DFT results

[r2SCAN+rVV10] F_S point defect in suspended monolayer 1T-PtS2 (remark: such values missed their lab check): ε(+/0) − Ev = 0.88 eV, Ec − ε(+/0) = 1.18 eV, ε(+1/0) vs. vacuum = -5.80 eV, ε(0/−) − Ev = 1.98 eV, Ec − ε(0/−) = 0.08 eV, ε(0/-1) vs. vacuum = -4.70 eV
[ωB97M-V//PBE0-D3(BJ)] the gas-phase reaction InMe2(OiPr) + NH3 → InMe(NH2)(OiPr) + CH4 (remark: not checked against measurements): molar enthalpy of reaction, Δ_rH_m, at 298 K = -30.1 kJ mol⁻¹, Gibbs energy change on reaction at 298 K and 1 bar = -26 kJ mol⁻¹, Gibbs energy change on reaction at 500 K and 1 bar = -24 kJ mol⁻¹, Gibbs energy change on reaction at 700 K and 1 bar = -22 kJ mol⁻¹
[r2SCAN+rVV10 on rescaled r2SCAN geometries] Nb (Im-3m), O trapped at a vacancy (remark: not checked against measurements): log10 of the vacancy-to-host-atom ratio at which half of the oxygen is trapped at 100 °C = -10.8, log10 of the vacancy-to-host-atom ratio at which half of the oxygen is trapped at 400 °C = -6.1, log10 of the vacancy-to-host-atom ratio at which half of the oxygen is trapped at 800 °C = -3.9
[HSE06 (partly with r2SCAN force constants) + T-matrix and Boltzmann transport] diamond-cubic germanium (Fd-3m, no. 227), point defect B_{i}, +1 charge state, excluding phonon scattering by free carriers (remark: the same calculation in r2SCAN missed its lab check on dopants that give free carriers; from a small supercell, whose images affect the defect strongly): defect concentration giving ΔκL/κL,0 = −10% at 300 K = 1.5e+19 cm^-3, defect concentration giving ΔκL/κL,0 = −50% at 300 K = 4.8e+20 cm^-3
[r2SCAN ΔSCF on HSE06 geometries] amorphous In2O3 capped with amorphous HfO2, added N atom (bonded to 2 O at 1.40 Å and 1 Hf at 2.05 Å; 0.8 Å into the amorphous In2O3 from the interface) at an O vacancy with added NH (charge +4; 1.3 Å into the amorphous In2O3 from the interface) in a stack (remark: atoms' shifts narrowly missed their lab check; one small model of the interface; includes a wider rearrangement of the stack; atoms move off their sites; the passivant doesn't stay bonded at the defect): N 1s binding energy relative to the valence band maximum of amorphous In2O3, calibrated to one measured peak = 398.95 eV
[HSE06] monoclinic zirconium oxide, V_{O}-H_{i} pair, charge -2, spin 1/2, on the O site with 4 Zr at a mean 2.21 Å, about C1 symmetry, nucleus: O with 4 Zr at 2.10 to 2.31 Å and 1 H at 2.27 Å, 4.05 Å from the atom with the most spin: Fermi contact hyperfine coupling a_iso of ¹⁷O = -2.66 MHz, anisotropic ¹⁷O hyperfine coupling constant b (A∥ = a + 2b) = -2.33 MHz, spin-up minus spin-down electron count in the atom's Voronoi cell = 0.032 electrons, PAW-sphere p spin population of the atom = 0.005 electrons
[HISS] one N atom replacing one O atom in amorphous In-Ga-Zn oxide (In:Ga:Zn atomic ratio 1:1:4), O site, original bond lengths 1.82 Å (Ga), 1.89 Å (Zn), 1.92 Å (Zn) (remark: a learned potential made the glass; not checked against measurements, and a related check on crystals missed; one site in one model): Ec − ε(+/−) = 1.26 eV, ε(+/−) − Ev = 2.05 eV
[HISS] near-interfacial V_O in an amorphous Al2O3/InGa3Zn2O8 bilayer, both layers amorphous, at a depth of 2.4 Å in amorphous InGa3Zn2O8 from interface 1, with 2 Ga and 2 Zn nearest neighbors, EF = E_VBM of a-InGa3Zn2O8, relative to molecular O2 (remark: one site in one model; includes a wider rearrangement of the stack; not converged with the cell's size; a lower structure may be missing; not checked against measurements): E^f (q = +2) = -2.32 eV
[r2SCAN-D4//ωB97X-D3(BJ)] SeOCl2 + O channel of gas-phase SeO2Cl2 dissociation (remark: not checked against measurements): D_0 = 2.30 eV
[HSE06] magnesium aluminum oxide spinel (Fd-3m, no. 227), point defect B_{i}, Δμi = 0 for all elements, relative to the elemental phases (remark: a lower state may be missing; not checked against measurements): defect formation energy at mid-gap = 3.73 eV, stable charge state q at midgap EF = 3 e, defect formation energy of the +3 charge state for EF at the valence band edge = -7.05 eV, defect formation energy of the +1 charge state for EF at the valence band edge = 1.99 eV, defect formation energy of the 0 charge state for EF at the valence band edge = 7.26 eV, defect formation energy of the -1 charge state for EF at the valence band edge = 13.09 eV
[LAK on r2SCAN geometries] low-density non-crystalline InGaZnO4 (mass density 5.53 g/cm³), Ga atom (neighbours O at 1.80, 1.91, 1.94 and 1.95 Å; nearest metal Zn at 2.79 Å; 2.25 Å from the defect) at an O vacancy holding two H (charge +1; as two H on metals; the missing O was bonded to 2 In, 1 Ga and 1 Zn; nearest metals Ga at 1.7 Å, Zn at 2.0 Å, In at 2.6 Å, In at 2.9 Å and Ga at 3.1 Å) (remark: a learned potential made the glass; the structure isn't a minimum in HSE06; this form is never the stable one in HSE06): spin-up minus spin-down s-electron count in the atomic PAW sphere = -0.005 electrons, atomic p spin population (PAW sphere) = 0.000 electrons, local d spin magnetization in the PAW sphere = 0.008 electrons
[ωB97M-V/SMD//B3LYP-D4] aqueous cleavage of the Ga-N bond of [Ga(OH)3-NH2]⁻ (a cluster model of GaN in an alkali) by HF with H3O⁺, microsolvated by 3 additional H2O, c(preassociated etchant) = 1 mol/L, entering ligand first adds to the metal center (remark: this method missed its lab check; the change with temperature is unreliable; the metal has fewer neighbors than in many solids, so may react far more easily than its film; the metal may hold too few waters; ωB97M-V's barriers on metals are below measured ones): Δ‡G at 80 °C (greatest increase from the reactants or any preceding local minimum) = 34.9 kJ mol⁻¹, log10 k (Eyring, per bond, k in s⁻¹, 80 °C, 1 M preassociated etchant) = 7.7
[BEEF-vdW on rev-vdW-DF2 geometries] Si(111), with one H on each top Si atom, ordered monolayer of the alkyne C8H6 (Si-H* + R-C≡CH → Si-CH=CHR*, R = phenyl), 3.13 molecules per nm², 2 per cell (remark: not checked against measurements): per-molecule reaction energy ΔEr (from the uncoated surface and gaseous reactant, ΔEr < 0 favorable) = -2.17 eV
[LAK on r2SCAN geometries] P-4m2 Si3Ge with 1.9×10²⁰ In atoms/cm³ occupying 1.56% of the Ge positions, ordered alloy, neutral dopants in a periodic supercell, undoped r2SCAN lattice parameters, without SOC (remark: not checked against measurements): energy shift upon doping of the lowest component of the split valence band maximum = -0.184 eV, spectral weight of the lowest VBM-derived level = 20 %, ΔE on doping of the 2nd-lowest split VBM level = 0.087 eV, weight of the second-lowest split VBM level in the spectral function = 78 %
[TASK on r2SCAN geometries] Si3Ge (space group P-4m2) with substitutional P occupying 2.08% of the Ge sublattice (2.5×10²⁰ atoms/cm³), ordered alloy, neutral dopants in a periodic supercell, undoped r2SCAN lattice parameters, without SOC (remark: the same calculation in HSE06 missed its lab check): theoretical energy gap change of the dopant-free host with an equal number of excess electrons in a homogeneous neutralizing background = -0.010 eV
[LDA] monoclinic HfO2 (P21/c) alloyed with La and Ta at 3.12% and 3.12% of the metal sites, respectively, σ = 0, single SQS configuration, Hf30LaTaO64 (remark: not checked against measurements): minimum pseudocubic lattice parameter = 5.065 Å, median of the three pseudocubic lattice parameters = 5.156 Å, largest of the three pseudocubic cell lengths = 5.218 Å